DFT results

Q: What does r²SCAN give for ZrTi₂Ni₂Pd₂As₄ (space group Pm, No. 6)?
A: The average Bader volume of Zr is 13.3 Å^3, the average Bader volume of Ti is 10.6 Å^3, the average Bader volume of Ni is 12.8 Å^3, the average Bader volume of Pd is 18.4 Å^3 and the average Bader volume of As is 20.3 Å^3.

Task: estimate the r2SCAN+rVV10 result for (C₄H₆O₆)(C₄H₄N₂) (space group P1, No. 1).
Answer: average Bader volume of C 7.5 Å^3, average Bader volume of H 4.1 Å^3, average Bader volume of O 16.3 Å^3 and average Bader volume of N 14.3 Å^3

Task: estimate the r2SCAN+rVV10 result for Rb₂LiBP₂ (space group C2/m, No. 12).
Answer: average Bader volume of Rb 29.0 Å^3, average Bader volume of Li 4.3 Å^3, average Bader volume of B 18.4 Å^3 and average Bader volume of P 38.1 Å^3

Task: estimate the r2SCAN+rVV10 result for MgCdTe₂ (space group P3m1, No. 156).
Answer: average Bader volume of Mg 7.4 Å^3, average Bader volume of Cd 24.2 Å^3 and average Bader volume of Te 45.9 Å^3

Q: What does r2SCAN+rVV10 give for Rb₂CaPbSb₂ (space group Ibam, No. 72)?
A: The average Bader volume of Rb is 33.8 Å^3, the average Bader volume of Ca is 16.8 Å^3, the average Bader volume of Pb is 34.0 Å^3 and the average Bader volume of Sb is 60.6 Å^3.

Task: estimate the r²SCAN result for Gd₂Hf₂O₇ (space group C2/m, No. 12).
Answer: average Bader volume of Gd 15.7 Å^3, average Bader volume of Hf 11.8 Å^3 and average Bader volume of O 18.3 Å^3

Task: estimate the r²SCAN result for AgGeTaO₅ (space group C2/c, No. 15).
Answer: average Bader volume of Ag 18.9 Å^3, average Bader volume of Ge 7.8 Å^3, average Bader volume of Ta 8.9 Å^3 and average Bader volume of O 13.9 Å^3

Q: What does r²SCAN give for Ba(PF6)Cl (space group R3m)?
A: The average Bader volume of Ba is 25.5 Å^3, the average Bader volume of P is 2.1 Å^3, the average Bader volume of Cl is 35.8 Å^3 and the average Bader volume of F is 14.8 Å^3.

Q: What does r2SCAN+rVV10 give for C₁₀H₁₂F₆O₆ (space group P2₁/c, No. 14)?
A: The average Bader volume of C is 6.0 Å^3, the average Bader volume of H is 5.4 Å^3, the average Bader volume of O is 15.2 Å^3 and the average Bader volume of F is 14.5 Å^3.

Q: What does r²SCAN give for MnPt₅Bi (space group P4/mmm, No. 123)?
A: The average Bader volume of Mn is 9.5 Å^3, the average Bader volume of Pt is 18.5 Å^3 and the average Bader volume of Bi is 20.8 Å^3.

Q: What does r2SCAN+U give for Tl₂ZnMnF₆ (space group Fm3̄m, No. 225)?
A: The average Bader volume of Tl is 24.8 Å^3, the average Bader volume of Zn is 8.5 Å^3, the average Bader volume of Mn is 9.7 Å^3 and the average Bader volume of F is 13.1 Å^3.

Q: What does r²SCAN give for Hf4ZrMo (space group C2/m)?
A: The average Bader volume of Hf is 20.7 Å^3, the average Bader volume of Zr is 20.7 Å^3 and the average Bader volume of Mo is 24.3 Å^3.

Task: estimate the r2SCAN+rVV10 result for TaTe₂ (space group Pnma, No. 62).
Answer: average Bader volume of Ta 15.8 Å^3 and average Bader volume of Te 32.2 Å^3

Task: estimate the r²SCAN result for Nb₃SnH₂ (space group Ama2, No. 40).
Answer: average Bader volume of Nb 15.9 Å^3, average Bader volume of Sn 22.8 Å^3 and average Bader volume of H 4.7 Å^3

Q: What does r²SCAN give for Zr₂Cu₂Ag (space group P4/mbm, No. 127)?
A: The average Bader volume of Zr is 14.8 Å^3, the average Bader volume of Cu is 17.5 Å^3 and the average Bader volume of Ag is 22.1 Å^3.

Q: What does r²SCAN give for Ba₈Rh₃Au₂ (space group C2/m, No. 12)?
A: The average Bader volume of Ba is 38.2 Å^3, the average Bader volume of Rh is 41.4 Å^3 and the average Bader volume of Au is 47.6 Å^3.